[RPBE//rev-vdW-DF2] reaction NiCl2(g) + H2O(g) → Ni(s) + 1/2 O2(g) + 2 HCl(g) (remark: this method missed its lab check, putting depositions too far uphill): ΔE_elec of reaction = 1.40 eV, ΔG_rxn (200 °C, each gas at 1 bar) = 1.10 eV, ΔG_rxn (300 °C, each gas at 1 bar) = 1.08 eV, ΔG_rxn (400 °C, each gas at 1 bar) = 1.05 eV
[r²SCAN+rVV10] hydroxylated (-111) face of monoclinic-phase HfO2 with singly coordinated OH at 2.3 nm⁻² and bridging OH at 2.3 nm⁻², band of the O-H stretch of hydrogen-bonded OH bonded to two Hf (the lower in wavenumber of 2 such; one mode per cell) at the reacting site before the step O-H* + O-MoO2Cl* → (O)2MoO2* + HCl (earlier: MoO2Cl2 binds at O-H and loses Cl as HCl), 1.3 nm² cell (remark: such values missed their lab check in r2SCAN+rVV10; other bonds also changed, which the equation doesn't show; rough for a hydrogen-bonded group): anharmonic wavenumber estimated from a Morse potential = 2976 cm-1
[r²SCAN+rVV10] a free-standing (010) film of 6 cation layers cut from polar orthorhombic (Pca21) ZrO2, polar axis c, 2×1 cell, bare, doped with 2 Al for Zr and 1 O vacancy per 54 Å² cell, dopants in the outermost cation layer (remark: not checked against measurements): mean CN_eff(Al) = 4.05, mean Al bond distance = 1.788 Å, ⟨q_Bader⟩ of Al = 2.48 e, d_min(Al–Al) = 3.23 Å, minimum distance between Al and the oxygen vacancy = 2.15 Å, average change in bond vectors far from the dopants = 0.09 Å
[PBE0-D3(BJ)//ωB97X-D3(BJ)] gas-phase dissociative ionization e⁻ + Hf(NMe2)3(OMe) → Hf(NMe2)2(OMe) + NMe2⁺ (rearranged) + 2 e⁻ (remark: not checked against measurements): thermodynamic energy threshold E_thr at 0 K = 9.79 eV
[optB88-vdW//rev-vdW-DF2] elementary step SiH3CH3* → CH3* + SiH3* on CoSi(100) (Co/Si termination) precovered with 3.4 CO per nm², 1.17 nm² cell (remark: not checked against measurements): reaction energy with each species adsorbed separately = -0.08 eV
[detailed balance with unit sticking on optB88-vdW//rev-vdW-DF2] adsorbed cyclo[CH2CH2CH2CH2CH2] on the Al-terminated Ni2Al3(10-11) surface (remark: the same calculation in rev-vdW-DF2 missed its lab check on binding energies): log10 k_des (s⁻¹) at 200 °C = 10.5, log10 k_des (s⁻¹) at 300 °C = 11.3, log10 k_des (s⁻¹) at 400 °C = 11.8
[r²SCAN+rVV10//rev-vdW-DF2] CCHCHCC on Al/Cu-terminated η2-CuAl(001) (axis setting b < c < a) (remark: the same calculation in rev-vdW-DF2 missed its lab check): formation energy relative to CH4(g) and H2(g) = 8.13 eV
[r²SCAN+rVV10] pristine (110) facet of rutile-phase GeO2, etch step CH3F(g) → CH3 (on 1 O) + F (on 1 Ge) (CH3F breaking its C-F bond), 1.07 nm² cell (remark: not checked against measurements; sensitive to the slab's thickness): reactant adsorption energy (negative if bound) = -0.86 eV, relative energy of the product (separated reactants = 0) = -2.03 eV
[hybrid DFT (HSE06)] a Si vacancy near the interface of nitrided SiO2 on the polar faces of 4H-SiC, 6.4 Å into the 4H-SiC from interface 2, the C face, (000-1), of 4H-SiC against nitrided SiO2, at a site bonded to 4 C (remark: one site in one model; the defect moves or rebonds away from this site; this method missed its lab check; includes rebonding): vertical transition level for charge +1 to 0 above the VBM of 4H-SiC = 2.64 eV, relaxation energy after the vertical transition from charge +1 to 0 = 0.60 eV, vertical transition level for charge 0 to +1 above the VBM of 4H-SiC = 1.48 eV, relaxation energy after the vertical transition from charge 0 to +1 = 0.55 eV, ΔQ (+1/0) = 10.8 amu^½ Å
[r²SCAN with HSE06 band edges] rhombohedral barium titanate, lanthanum-on-barium substitution (remark: a further charge may be stable; this method missed its lab check): most positive thermodynamically stable charge state = 1 e, lowest stable charge state = 0.00 e
[ωB97M-V/SMD//B3LYP-D4 with 12 explicit outer waters] aqueous half-reaction [WO3F(OH)]²⁻ + H2O + H⁺ + e⁻ ⇌ [WOF(OH)4]²⁻ (remark: the method's mean absolute error on like measurements is 0.19 V): standard reduction potential on the SHE scale = -0.41 V
[RPBE//r²SCAN+rVV10] clean wurtzite ZnO(10-10) surface, etch step *Zn + *OH + HBr(g) → *Zn-Br + H2O(g) (HBr turning OH into H2O; once the site has reacted with 1 HBr), 1.34 nm² cell (remark: not checked against measurements): net energy change from isolated reactants to isolated products = -0.23 eV
[transition-state theory on RPBE//r²SCAN+rVV10] mixed-dimer (2×4) reconstruction of otherwise bare InP(001), reaction C(CH3)3* → H* + CH2C(CH3)2(g) (β-hydride elimination; the group's β H atom goes to a surface P atom that is bonded to its site) at the two atoms of one dimer (In-C(CH3)3 and bare P), 2.77 nm² cell (remark: not checked against measurements): log₁₀ of the first-order rate constant for barrier crossing at 400 °C, in s⁻¹ = 5.0, log₁₀ of the first-order rate constant for barrier crossing at 550 °C, in s⁻¹ = 6.4, log₁₀ of the first-order rate constant for barrier crossing at 700 °C, in s⁻¹ = 7.5
[DFT (r2SCAN)] amorphous In2O3, 12 O atoms (those within 4 Å of the defect) at an O vacancy (charge +2; the missing O was bonded to 3 In; nearest metals In at 2.3 Å, In at 2.3 Å, In at 2.6 Å, In at 3.0 Å and In at 3.5 Å) (remark: not checked against measurements; a learned potential made the glass; includes a lasting rearrangement of the glass; without the cell's charged background, about 0.2 eV higher per unit of positive charge): mean initial-state ΔE_B(O 1s) relative to the same atoms with no defect = 0.13 eV
[LAK on r²SCAN geometries] a-InGaZnO (In:Ga:Zn = 5:1:6), O atom (bonded to 1 In, 1 Ga and 1 Zn; 2.81 Å from the defect) at an O vacancy holding two H (charge 0; as two H on metals; the missing O was bonded to 4 Zn; nearest metals Zn at 1.9 Å, Zn at 1.9 Å, Zn at 1.9 Å, Zn at 2.2 Å and Ga at 3.5 Å) (remark: such values missed their lab check; a learned potential made the glass): ¹⁷O quadrupolar coupling constant C_Q = 4.66 MHz
[r²SCAN+rVV10] low-cristobalite SiO2(101) (single-silanol coverage: 4.9 nm⁻²), band of the antisymmetric C-H stretch of CH3 bonded to N (the higher in wavenumber of 2 such; one mode per cell) at the reacting site after the step O-HfCl3* + MeNH2 → O-HfCl2(NHMe)* + HCl (earlier: HfCl4 binds at O-H and loses Cl as HCl), 1.6 nm² cell (remark: such values missed their lab check in r2SCAN+rVV10; the product may have lower forms): harmonic frequency = 3110 cm-1, anharmonic wavenumber estimated from a Morse potential = 2983 cm-1, harmonic frequency ω of the deuterated analog (D for H) = 2302 cm-1
[CCSD(T)//ωB97X-D3(BJ)] gas-phase ion-pair formation e⁻ + SnCl3(OMe) → SnCl3⁻ + OCH3⁺ (rearranged) + e⁻ (remark: not checked against measurements): thermodynamic energy threshold E_thr at 0 K = 6.23 eV
[LAK with a full core hole on r²SCAN geometries] amorphous indium-zinc oxide (2:1 In:Zn), O atom (neighbours In at 2.21 Å (which has 5 O), In at 2.29 Å (5 O), In at 2.31 Å (5 O), In at 2.39 Å (5 O); 1.84 Å from the defect) at an O vacancy (charge +2; the missing O was bonded to 4 In and 1 Zn; nearest metals In at 2.3 Å, In at 2.3 Å, Zn at 2.4 Å, In at 2.4 Å and In at 2.5 Å), 1 eV broadening, energy scale calibrated to ZnO's measured peak (remark: such values missed their lab check; a learned potential made the glass): O K-edge XANES onset energy at σ = 0.25 Mb = 531.06 eV, center of mass of the O K-edge XAS spectrum between 528 and 548 eV = 537.80 eV, location of the 1st of 3 maxima in the O K-edge absorption cross-section = 532.2 eV, O K-edge absorption peak energy (2nd of 3 peaks) = 537.6 eV, O K-edge XAS peak energy E_peak (3rd of 3) = 543.0 eV
[LAK on r²SCAN geometries] N-doped Si (Fd-3m, 2.3×10²⁰ cm⁻³, 0.463 at.% substitutional N), periodic array of neutral dopants, at the undoped r2SCAN lattice, site symmetry 3m, no spin-orbit coupling (remark: not checked against measurements; another form is close in energy, and other methods may prefer it; other states lie between the host-like edges): theoretical eigenvalue gap between occupied and empty bands of the doped system on the k-mesh used = 0.919 eV
[r²SCAN with semicore states] a-InGaZnO (In:Ga:Zn = 1:3:6), O atom (bonded to 2 In and 1 Zn at 1.95 to 2.13 Å), defect-free, quenched sample 7 (remark: such values missed their lab check; a learned potential made the glass): ¹⁷O quadrupolar coupling constant C_Q = 2.50 MHz
[DFT-PBEsol] GaN(10-10) surface with each top-layer Ga capped by one NH2 and each top-layer N by one H, band of the antisymmetric N-H stretch of weakly hydrogen-bonded NH2 bonded to Ga (one mode per cell) at the reacting site after the step N-H* + HfCl4 → N-HfCl3* + HCl, 1.0 nm² cell (remark: the product may have lower forms): harmonic frequency = 3428 cm-1
[rev-vdW-DF2] decomposition of surface-bound SiH4 to surface-bound SiH3 and H on Mo(110) with 2.7 coadsorbed N(CH3)2 per nm², 1.12 nm² cell (remark: this method missed its lab check on clean surfaces' barriers; an adsorbed state may be short-lived; it may split as it lands): barrier height from the adsorbed reactant to the transition state = 0.02 eV
[PBEsol ΔSCF on r²SCAN+rVV10 geometries] ruthenium (0001) bearing a complete H adlayer in the fcc positions, N atom (in C12H31MoN4, which has no bond to the surface; bonded to H, 2 C and Mo) of reacted Mo(NtBu)2(NMe2)2 (turned into C12H31MoN4 (with H from the slab, with no bond to the surface)), coverage 0.63 per nm² (remark: its lab check passed, but had no case like this; other products may be lower; a charge-transfer final state, so the main line may lie higher): binding energy of the N 1s photoemission line (zero at the Fermi level, calibrated using one measured line) = 400.74 eV
[RPBE] Mg migration along the Σ9 (221)[1-10] symmetrical tilt grain boundary in fcc Cu (remark: the same calculation in r2SCAN missed its lab check): relative stability of substitutional Mg (energy above the lowest-energy Mg state there) = 0.00 eV, energy of substitutional Mg paired with an Cu-site vacancy, relative to the lowest-energy Mg state there = 0.02 eV, relative energy of the Mg interstitial or interstitialcy, referenced to the most stable Mg state there = 0.75 eV
[DFT-PBEsol] bare Rh(111), band of the torsion of CH3 bonded to three Rh (one mode per cell) at the reacting site after the step InMe3 → InMe2* + Me*, 1.0 nm² cell (remark: such values missed their lab check in r2SCAN+rVV10; the product may have lower forms): harmonic frequency = 456 cm-1
[transition-state theory with Eckart tunneling on ωB97M-V//ωB97X-D3(BJ)] insertion reaction SiCl(CH3)3 + GeH2 → CH3Si(CH3)2GeH2Cl in the gas phase (remark: this method missed its lab check on rates; may be far slower at low pressure): log₁₀[k_∞(100 °C)/(cm³ molec⁻¹ s⁻¹)] = -18.0, log₁₀[k_∞(200 °C)/(cm³ molec⁻¹ s⁻¹)] = -17.2, log₁₀[k_∞(300 °C)/(cm³ molec⁻¹ s⁻¹)] = -16.6, log₁₀[k_∞(400 °C)/(cm³ molec⁻¹ s⁻¹)] = -16.2
[r²SCAN+rVV10] polar orthorhombic (Pca21) ZrO2 with Al on 3.12% of the cation sites and V on 3.12% of the cation sites, stress-free, one quasi-random Zr30AlVO64 cell, single domain, axis 1 the long one and 3 along the polarization as counted from fluorite (remark: not checked against measurements): 33 component of the piezoelectric strain tensor d = -2.5 pm/V, 31 component of the piezoelectric strain tensor d = -5.9 pm/V, 32 component of the piezoelectric strain tensor d = -2.9 pm/V, 15 component of the piezoelectric strain tensor d = -6.8 pm/V, 24 component of the piezoelectric strain tensor d = 13.3 pm/V, effective thin-film piezoelectric constant d33,f, clamped in plane, along c = -4.93 pm/V
[PBEsol on HSE06 geometries] rutile tin dioxide, mercury-on-tin substitution, charge +1, spin 1/2, about C2h symmetry: summed spin population Σρ(Hg) = 0.17 electrons, summed spin population Σρ(O) = 0.83 electrons, summed spin population Σρ(Sn) = 0.00 electrons
[RPBE//rev-vdW-DF2] elementary step *Al(CH3)2 + *CoCl2 → *Al(CH3)2Cl + *CoCl on the Co(0001) surface (remark: the path may rise further; only an estimate, as no saddle converged; a reactant or product has no intact minimum; further bonds break past the saddle): activation energy E_a (reference: reactants adsorbed separately) = 0.50 eV
[r²SCAN+rVV10] hydroxylated m-ZrO2(001) with 7.5 bridging OH per nm², reaction O-TiCl3* + H2O → O-TiCl2(OH)* + HCl (co-reactant's ligand exchange; following O-H* + TiCl4 → O-TiCl3* + HCl; the grafted Ti is bonded to two O and one OH of the surface), 1.07 nm² cell (remark: this method missed its lab check on barriers; a lower path may exist; the barrier may be largely the molecule's release from another site): activation energy from the adsorbed state = 1.69 eV, relative energy of the TS (separated reactants = 0) = 0.38 eV, E_b,rev from an intermediate state = 0.81 eV
[transition-state theory on RPBE with rev-vdW-DF2's prefactor] Pd adatom on bare TiN(111), Ti-terminated (remark: the same calculation in r2SCAN+rVV10 missed its lab check on barriers; the program warned about an electronic state; the slab's magnetism may be an artefact; only a scale, as the barrier is under 3 kT): jump rate per path along the easiest diffusion direction at 250 °C = 1.2e+11 s⁻¹, jump rate per path along the easiest diffusion direction at 400 °C = 2e+11 s⁻¹
[BEEF-vdW on rev-vdW-DF2 geometries] clean h-La2O3(0001) surface, ordered monolayer of the amine C12H27N (R-NH2 → RNH2*, R = dodecyl) (remark: not checked against measurements; a small difference, which magnifies errors): ΔE per added molecule (2.99 → 3.74 molecules/nm², ΔE < 0 favorable) = -0.9 eV, ΔE per added molecule (3.74 → 4.99 molecules/nm², ΔE < 0 favorable) = 2.0 eV